Compound  Symmetry  Functional  Remark  Result
Hf4CoP  #124  r²SCAN  -  energy of formation -0.62 eV/atom
Ag3LaAs2  P-3m1  PET-MAD-S 1.6 (machine-learned potential)  without LO-TO splitting  top optical phonon 158 cm-1